Simulation summary

At the CCSD(T)//ωB97X-D3(BJ) level, the gas-phase dissociative electron attachment e⁻ + acnac → CH3NCCHC(O)CH3⁻ + CH3 (parent molecule: the neutral radical of the 4-methylamino-3-penten-2-onato ligand) (remark: not checked against measurements) shows a minimum energy thermochemically required for the reaction at 0 K of 1.30 eV.

According to B2GP-PLYP-D3(BJ)//ωB97X-D3(BJ), the gas-phase dissociative ionization e⁻ + Hf(NMe2)3(OiPr) → Hf(NMe2)2(OiPr)⁺ + NMe2 + 2 e⁻ (remark: not checked against measurements) has a minimum energy thermochemically required for the reaction at 0 K of 9.47 eV.

At the B2GP-PLYP-D3(BJ)//ωB97X-D3(BJ) level, the gas-phase ion-pair formation e⁻ + FeH2(CO) → FeH(CO)⁺ + H⁻ + e⁻ (remark: not checked against measurements; a ground state's spin is unsure) shows a minimum energy thermochemically required for the reaction at 0 K of 8.93 eV.

At the ωB97M-V//ωB97X-D3(BJ) level, the electron-impact fragmentation of SiOF2 gas into the cation SiF2⁺ and the atomic anion O⁻ (remark: not checked against measurements) shows a minimum energy thermochemically required for the reaction at 0 K of 14.41 eV.

According to PBE0-D3(BJ)//ωB97X-D3(BJ), the gas-phase dissociative electron attachment e⁻ + TiCl2(NMe2)2 → TiCl2(NMe2) + NMe2⁻ (remark: not checked against measurements) has a minimum energy thermochemically required for the reaction at 0 K of 2.64 eV.

At the r²SCAN-D4//ωB97X-D3(BJ) level, the gas-phase DEA reaction GeHFCl + e⁻ → GeHF⁻ + Cl (remark: not checked against measurements) shows a minimum energy thermochemically required for the reaction at 0 K of 1.71 eV.

According to B2GP-PLYP-D3(BJ)//ωB97X-D3(BJ), the gas-phase dissociative electron attachment e⁻ + LuBr3 → LuBr2 + Br⁻ (remark: not checked against measurements) has a minimum energy thermochemically required for the reaction at 0 K of 1.30 eV.

According to ωB97M-V//ωB97X-D3(BJ), the gas-phase dissociative electron attachment e⁻ + CN → N + C⁻ (parent molecule: cyano radical) (remark: not checked against measurements) has a minimum energy thermochemically required for the reaction at 0 K of 6.14 eV.

At the CCSD(T)//ωB97X-D3(BJ) level, the gas-phase ion-pair formation e⁻ + SiF3(OiPr) → SiF2(OiPr)⁺ + F⁻ + e⁻ (remark: not checked against measurements) shows a minimum energy thermochemically required for the reaction at 0 K of 11.31 eV.

According to ωB97M-V//ωB97X-D3(BJ), the gas-phase dissociative electron attachment e⁻ + OsCp2 → OsCp + Cp⁻ (remark: not checked against measurements; a structure keeps a stray imaginary mode) has a minimum energy thermochemically required for the reaction at 0 K of 5.01 eV.

According to B2GP-PLYP-D3(BJ)//ωB97X-D3(BJ), the gas-phase dissociative electron attachment e⁻ + SbHMe2 → SbMe2⁻ + H (remark: not checked against measurements) has a minimum energy thermochemically required for the reaction at 0 K of 1.92 eV.

At the r²SCAN-D4//ωB97X-D3(BJ) level, the gas-phase dissociative ionization e⁻ + SbOCl2 → SbOCl + Cl⁺ + 2 e⁻ (remark: not checked against measurements) shows a minimum energy thermochemically required for the reaction at 0 K of 14.92 eV.

At the r²SCAN-D4//ωB97X-D3(BJ) level, dissociative electron capture by gaseous RuCl3(OH) to form the RuCl3⁻ anion and neutral OH (remark: not checked against measurements) shows a minimum energy thermochemically required for the reaction at 0 K of -0.73 eV.

At the ωB97M-V//ωB97X-D3(BJ) level, the gas-phase dissociative electron attachment e⁻ + W(C2H4)(CO)4 → W(CO)4⁻ + C2H4 (remark: not checked against measurements) shows a minimum energy thermochemically required for the reaction at 0 K of -0.08 eV.

According to B2GP-PLYP-D3(BJ)//ωB97X-D3(BJ), the gas-phase reaction e + PtCl(CO) → Pt(CO) + Cl⁺ + 2e (remark: not checked against measurements) has a minimum energy thermochemically required for the reaction at 0 K of 15.86 eV.

According to r²SCAN-D4//ωB97X-D3(BJ), the gas-phase dissociative electron attachment e⁻ + GeMe2(vinyl) → GeMe(vinyl)⁻ + CH3 (remark: not checked against measurements) has a minimum energy thermochemically required for the reaction at 0 K of 1.04 eV.

According to CCSD(T)//ωB97X-D3(BJ), formation of rearranged Sn(SiH3)2⁺ from Sn(SiH3)3 by electron impact in the gas phase (other products: SiH3 + 2e⁻) (remark: not checked against measurements) has a minimum energy thermochemically required for the reaction at 0 K of 9.39 eV.

At the ωB97M-V//ωB97X-D3(BJ) level, the gas-phase dissociative electron attachment e⁻ + CClBr2I → CClBr2⁻ + I (remark: not checked against measurements) shows a minimum energy thermochemically required for the reaction at 0 K of -0.61 eV.

According to B2GP-PLYP-D3(BJ)//ωB97X-D3(BJ), the gas-phase dissociative ionization e⁻ + As(SiH3) → As⁺ + SiH3 + 2 e⁻ (remark: not checked against measurements; an atom's spin-orbit lowering may be too small) has a minimum energy thermochemically required for the reaction at 0 K of 12.09 eV.

At the r²SCAN-D4//ωB97X-D3(BJ) level, the gas-phase ion-pair formation e⁻ + GeCl2(NEtMe) → GeCl(NEtMe)⁺ + Cl⁻ + e⁻ (remark: not checked against measurements) shows a minimum energy thermochemically required for the reaction at 0 K of 6.76 eV.

At the ωB97M-V//ωB97X-D3(BJ) level, the gas-phase dissociative electron attachment e⁻ + AlMe2Br → AlMeBr⁻ + CH3 (remark: not checked against measurements) shows a minimum energy thermochemically required for the reaction at 0 K of 1.90 eV.

According to r²SCAN-D4//ωB97X-D3(BJ), the gas-phase dissociative ionization e⁻ + pyridine → C5H4N (SMILES [c]1ccncc1) + H⁺ + 2 e⁻ has a minimum energy thermochemically required for the reaction at 0 K of 18.13 eV.

At the B2GP-PLYP-D3(BJ)//ωB97X-D3(BJ) level, the electron-impact fragmentation of BCl2(OH) gas into the positive ion BCl2⁺ and the negative ion OH⁻ (remark: not checked against measurements) shows a minimum energy thermochemically required for the reaction at 0 K of 11.80 eV.

At the ωB97M-V//ωB97X-D3(BJ) level, the gas-phase DI channel e⁻ + SF2Br → 2e⁻ + SF2⁺ + Br (remark: not checked against measurements) shows a minimum energy thermochemically required for the reaction at 0 K of 10.42 eV.